1. HfZrO4 (Pc), complex formed by Y replacing Zr and the O vacancy (Y_Zr–V_O), polar orthorhombic phase, Hf and Zr in alternate (001) planes, charge 0, spin 1/2, on the O site with 1 Hf and 2 Zr at a mean 2.11 Å, about C1 symmetry, nucleus: O with 2 Hf at 2.04 to 2.13 Å and 1 Zr at 2.17 Å, 2.13 Å from the atom with the most spin: HSE06 ¹⁷O isotropic hyperfine coupling constant -7.90 MHz, axial component of the ¹⁷O hyperfine tensor, (A∥ − A_iso)/2 -1.84 MHz, ¹⁷O quadrupolar coupling constant CQ 2.29 MHz, electric field gradient asymmetry parameter 0.61, local spin population from Voronoi analysis 0.035 electrons, spin-up minus spin-down s occupation in the atom's PAW sphere 0.001 electrons